Computed values

[transition-state theory on ωB97M-V//r2SCAN+rVV10] α-cristobalite SiO2(101) with 4.9 Si-H per nm², reaction Si-H* + MoOCl4 → Si-(MoOCl4·H)*, 1.63 nm² cell, gas at 10 Pa (remark: r2SCAN+rVV10 missed its lab check on sticking probabilities; with estimated vibrations): log10 of the forward rate constant from the adsorbed state (s⁻¹) at 250 °C = -2.5